Calculated properties

bare Ge(100) slab with p(2×2) dimer buckling, C atom (bonded to 2 H, O and C) of intact adsorbed EtOH, adsorbate coverage of 0.78 per nm²
functional: r²SCAN on r²SCAN+rVV10 geometries
Bader charge on C in the ground state: 0.46 e

bare Rh(111), C atom (bonded to 3 H and N; one of 6 alike) of intact adsorbed HfCp(NMe2)3, coverage 1.01 per nm²
functional: r²SCAN on r²SCAN+rVV10 geometries
Bader charge on C in the ground state: 0.28 e
Bader charge of C with the core hole (hole charge included): -0.78 e
increase in the adsorbate's Bader electron population with the core hole (an overestimate of the charge transfer): 0.60
highest minus lowest initial-state C 1s core-level shift (CLS) among like atoms: 0.07 eV

bare GaAs(110) surface, C atom (bonded to 3 H and C) of intact adsorbed EtOH, adsorbate coverage of 0.74 per nm²
functional: r²SCAN on r²SCAN+rVV10 geometries
Bader charge on C in the ground state: -0.01 e
Bader charge of C with the core hole (hole charge included): -1.12 e
increase in the adsorbate's Bader electron population with the core hole (an overestimate of the charge transfer): 0.13

uncovered (0001) face of cobalt, C atom (in CH3Al; bonded to 3 H and Al) of reacted AlMe2Cl (split into CH3Al (on Co), CH3 (on Co) and Cl (on Co)), adsorbate coverage of 1.19 per nm²
functional: r²SCAN on r²SCAN+rVV10 geometries
remark: other products may be lower
Bader charge on C in the ground state: -0.78 e

bare Ru(0001), C atom (in CO; bonded to O, and to Ru of the surface) of reacted COS (split into CO (on Ru) and S (on Ru)), coverage 0.99 per nm²
functional: r²SCAN on r²SCAN+rVV10 geometries
remark: other products may be lower
Bader charge on C in the ground state: 0.89 e
Bader charge of C with the core hole (hole charge included): 0.23 e
increase in the adsorbate's Bader electron population with the core hole (an overestimate of the charge transfer): 1.07

pristine NiSi(010) in the Pnma setting with b as the smallest lattice parameter, C atom (in CH3Al; bonded to 3 H and Al) of reacted AlHMe2 (split into CH4Al (on Ni and Si) and CH3 (on Si)), adsorbate coverage of 0.89 per nm²
functional: r²SCAN on r²SCAN+rVV10 geometries
remark: the thin slab distorts; the surface is metastable, as it has a lower form; other products may be lower
Bader charge on C in the ground state: -0.75 e
Bader charge of C with the core hole (hole charge included): -1.34 e
increase in the adsorbate's Bader electron population with the core hole (an overestimate of the charge transfer): 0.47

dimerized (100) face of Si$_{0.5}$Ge$_{0.5}$, each dimer carrying OH on its silicon atom and H on its germanium atom, with the OH groups zigzagging from side to side along the row, C atom (in C5H8O2; bonded to H and 2 C) of reacted acetylacetone (enol) (inserted into a surface Ge-Si bond), adsorbate coverage of 0.82 per nm²
functional: r²SCAN on r²SCAN+rVV10 geometries
remark: one random arrangement of the alloy; other products may be lower
Bader charge on C in the ground state: -0.04 e
Bader charge of C with the core hole (hole charge included): -1.24 e
increase in the adsorbate's Bader electron population with the core hole (an overestimate of the charge transfer): 0.26

bare amorphous InGaZnO4, C atom (bonded to 3 H and C; C-C 1.54 Å) of intact adsorbed GaEt3, coverage 0.86 per nm²
functional: r²SCAN on r²SCAN+rVV10 geometries
remark: one small patch, and a learned potential made the glass; partly dissociated, with a bond stretched by over 18%; at best metastable, as a reacted form is lower
Bader charge on C in the ground state: -0.04 e
Bader charge of C with the core hole (hole charge included): -1.07 e
increase in the adsorbate's Bader electron population with the core hole (an overestimate of the charge transfer): 0.19

uncovered (111) face of copper, C atom (bonded to 2 H, N and C; one of 2 alike) of intact adsorbed ethylenediamine, adsorbate coverage of 1.14 per nm²
functional: r²SCAN on r²SCAN+rVV10 geometries
Bader charge on C in the ground state: 0.36 e

adsorbate-free CoSi$_2$(111) cut to expose an intact Si-Co-Si sandwich layer, C atom (in CH3; bonded to 3 H, and to Si of the surface) of reacted AlHMe2 (split into CH3Al (on Co and Si), H (on Co and Si) and CH3 (on Si)), adsorbate coverage of 0.91 per nm²
functional: r²SCAN on r²SCAN+rVV10 geometries
remark: other products may be lower
Bader charge on C in the ground state: -0.72 e
Bader charge of C with the core hole (hole charge included): -1.37 e
increase in the adsorbate's Bader electron population with the core hole (an overestimate of the charge transfer): 0.42

uncovered (111) face of iridium, C atom (bonded to 3 H and Pt; C-Pt 2.03 Å; one of 2 alike) of intact adsorbed Pt(MeCp)Me3, adsorbate coverage of 0.98 per nm²
functional: r²SCAN on r²SCAN+rVV10 geometries
Bader charge on C in the ground state: -0.10 e
highest minus lowest initial-state C 1s core-level shift (CLS) among like atoms: 0.06 eV

Mo(110), with half a layer of O in threefold hollows (2×1), C atom (in C6H13S; bonded to 2 H and 2 C; C-C 1.52 Å; one of 3 alike) of reacted HexSH (split into C6H13S (on Mo) and H (on Mo)), coverage 0.89 per nm²
functional: r²SCAN on r²SCAN+rVV10 geometries
remark: other products may be lower
Bader charge on C in the ground state: 0.02 e
Bader charge of C with the core hole (hole charge included): -1.09 e
increase in the adsorbate's Bader electron population with the core hole (an overestimate of the charge transfer): 0.31
highest minus lowest initial-state C 1s core-level shift (CLS) among like atoms: 0.15 eV

bare (0001) surface of α-Al$_2$O$_3$, C atom (bonded to H and 2 C; C-C 1.40 to 1.41 Å; one of 2 alike) of intact adsorbed ZrCp(NMe2)3, adsorbate coverage of 0.73 per nm²
functional: r²SCAN on r²SCAN+rVV10 geometries
remark: partly dissociated, with a bond stretched by over 18%; at best metastable, as a reacted form is lower
Bader charge on C in the ground state: -0.05 e
Bader charge of C with the core hole (hole charge included): -1.24 e
increase in the adsorbate's Bader electron population with the core hole (an overestimate of the charge transfer): 0.15

α-cristobalite SiO$_2$(101) with 4.9 Q³ silanols/nm², C atom (in C6H16HfN2; bonded to 3 H and N; one of 2 alike) of the adsorbed product of the step O-Hf(NEtMe)3* + H → O-Hf(NEtMe)2* + HNEtMe (earlier: Hf(NEtMe)4 binds at O-H and loses NEtMe as HNEtMe), adsorbate coverage of 0.61 per nm²
functional: r²SCAN on r²SCAN+rVV10 geometries
remark: the product may have lower forms
Bader charge on C in the ground state: 0.37 e
Bader charge of C with the core hole (hole charge included): -0.75 e
increase in the adsorbate's Bader electron population with the core hole (an overestimate of the charge transfer): 0.13

bare RuAl(110) surface, C atom (in C2H6FSi; bonded to 3 H and Si; one of 2 alike) of reacted SiMe3F (split into C2H6FSi (on Ru) and CH3 (on Ru)), adsorbate coverage of 1.00 per nm²
functional: r²SCAN on r²SCAN+rVV10 geometries
remark: other products may be lower
Bader charge on C in the ground state: -0.69 e
Bader charge of C with the core hole (hole charge included): -1.36 e
increase in the adsorbate's Bader electron population with the core hole (an overestimate of the charge transfer): 0.59

uncovered (110) face of tungsten, C atom (bonded to 2 N, and to 3 W of the surface) of intact adsorbed 1,3-dimethylimidazol-2-ylidene, adsorbate coverage of 0.88 per nm²
functional: r²SCAN on r²SCAN+rVV10 geometries
Bader charge on C in the ground state: 0.07 e
Bader charge of C with the core hole (hole charge included): -0.54 e
increase in the adsorbate's Bader electron population with the core hole (an overestimate of the charge transfer): 0.86

surface-hydroxylated m-HfO$_2$($\bar{1}$11) (2.3 OH_t and 2.3 OH_br per nm²), C atom (bonded to 3 H and N; one of 2 alike) of intact adsorbed 1,3-dimethylimidazol-2-ylidene, adsorbate coverage of 0.76 per nm²
functional: r²SCAN on r²SCAN+rVV10 geometries
Bader charge on C in the ground state: 0.32 e
Bader charge of C with the core hole (hole charge included): -0.75 e
increase in the adsorbate's Bader electron population with the core hole (an overestimate of the charge transfer): 0.11
highest minus lowest initial-state C 1s core-level shift (CLS) among like atoms: 0.05 eV

Si(100)-(2×1), with one H on each dimer atom, C atom (in C3H9Si; bonded to 3 H and Si; one of 3 alike) of the adsorbed product of the step Si-H* + SiMe3(NMe2) → Si-SiMe3* + HNMe2, coverage 0.85 per nm²
functional: r²SCAN on r²SCAN+rVV10 geometries
remark: the product may have lower forms
Bader charge on C in the ground state: -0.73 e
Bader charge of C with the core hole (hole charge included): -1.39 e
increase in the adsorbate's Bader electron population with the core hole (an overestimate of the charge transfer): 0.48
highest minus lowest initial-state C 1s core-level shift (CLS) among like atoms: 0.08 eV

bare NiAl(110) surface, C atom (in CH3; bonded to 3 H, and to Al and 2 Ni of the surface) of reacted GaMe3 (split into C2H6Ga (on Ni) and CH3 (on Al and Ni)), adsorbate coverage of 1.08 per nm²
functional: r²SCAN on r²SCAN+rVV10 geometries
remark: other products may be lower
Bader charge on C in the ground state: -0.71 e
Bader charge of C with the core hole (hole charge included): -1.34 e
increase in the adsorbate's Bader electron population with the core hole (an overestimate of the charge transfer): 0.57

clean C54 TiSi$_2$(001) surface, C atom (bonded to 3 H and C; 2.5 Å above the adsorbate-free surface's top heavy atom) of intact adsorbed acetone, adsorbate coverage of 0.64 per nm²
functional: r²SCAN on r²SCAN+rVV10 geometries
remark: the thin slab distorts; the surface is metastable, as it has a lower form
Bader charge on C in the ground state: -0.03 e
Bader charge of C with the core hole (hole charge included): -1.12 e
increase in the adsorbate's Bader electron population with the core hole (an overestimate of the charge transfer): 0.43

β-Si$_3$N$_4$(0001) slab terminated by 6.0 NH$_2$ and 6.0 NH per square nanometer of surface, C atom (in C2H7GaN; bonded to 2 H, C and Ga) of the adsorbed product of the step N-GaEt2* + NH3 → N-GaEt(NH2)* + C2H6 (earlier: GaEt3 binds at N-H and loses Et as C2H6), adsorbate coverage of 0.67 per nm²
functional: r²SCAN on r²SCAN+rVV10 geometries
remark: the product may have lower forms
Bader charge on C in the ground state: -0.33 e
Bader charge of C with the core hole (hole charge included): -1.16 e
increase in the adsorbate's Bader electron population with the core hole (an overestimate of the charge transfer): 0.19

bare TiN(100) surface, C atom (bonded to 3 H and O) of intact adsorbed SiMe3(OMe), adsorbate coverage of 0.86 per nm²
functional: r²SCAN on r²SCAN+rVV10 geometries
Bader charge on C in the ground state: 0.42 e

surface-hydroxylated m-ZrO$_2$($\bar{1}$11) (4.5 OH_br/nm²), C atom (in C2F3O2; bonded to 3 F and C) of reacted CF3COOH (split into C2F3O2 (on Zr) and H (on O)), adsorbate coverage of 0.75 per nm²
functional: r²SCAN on r²SCAN+rVV10 geometries
remark: other products may be lower; less sure, as electrons probably drifted into a level that the hole pulls down
Bader charge of C with the core hole (hole charge included): 0.91 e
increase in the adsorbate's Bader electron population with the core hole (an overestimate of the charge transfer): 0.15

4H-carborundum, native C interstitial (C$_{\mathrm{i}}$), 4H host, defect of charge -2 at the C site having 4 Si atoms 1.89 Å away
functional: r2SCAN
q$_{Bader}$(C) for one atom 0.0 Å from the defect center: -1.92 e
q$_{Bader}$(C) for one atom 1.5 Å from the defect center: -2.10 e
q$_{Bader}$(Si) for one atom 1.7 Å from the defect center: 2.74 e
q$_{Bader}$(Si) for one atom 1.9 Å from the defect center: 2.69 e
q$_{Bader}$(Si) for one atom 2.0 Å from the defect center: 2.79 e
q$_{Bader}$(Si) for one atom 2.2 Å from the defect center: 2.77 e